Simulation summary

Q: What does DFT-HSE06 give for chromium replacing boron (Cr_B) in hexagonal BN (remark: less sure for a partly filled d or f shell; the host's gap may be too narrow; this method missed its lab check)?
A: The (+1/0) defect level above the top of the valence band is 1.88 eV, the (+1/0) defect level below the bottom of the conduction band is 3.63 eV, the (0/-1) defect level above the top of the valence band is 4.33 eV and the (0/-1) defect level below the bottom of the conduction band is 1.18 eV.

Task: estimate the DFT-r2SCAN result for interstitial O in a non-crystalline In-Ga-Zn mixed oxide (In:Ga:Zn = 2:1:2 by moles of metal) (site forming a peroxide in charge state 0, one O bonded to Zn (2.00 Å) and In (2.14 Å), the other to Zn (1.93 Å) and In (2.27 Å)) (remark: a learned potential made the glass; not checked against measurements, and a related check on crystals missed; one site in one model).
Answer: (0/-2) defect level above the top of the valence band 0.98 eV

Q: What does DFT-HSE06 give for the gallium vacancy (V_Ga) in GaP (ground-state structure at each charge state q) (remark: not checked against measurements)?
A: The (-1/-2) defect level above the top of the valence band is 0.84 eV, the pressure coefficient of ε(-1/-2) − EV is -14 meV/GPa and the d[EC − ε(-1/-2)]/dP is -6 meV/GPa.

Task: estimate the DD-r²SCAN result for a silicon–nitrogen defect pair (Si_C–N_C) in diamond (C) (ground-state structure at each charge state q).
Answer: (+1/0) defect level above the top of the valence band 3.44 eV, pressure coefficient of ε(+1/0) − EV 12 meV/GPa and d[EC − ε(+1/0)]/dP -6 meV/GPa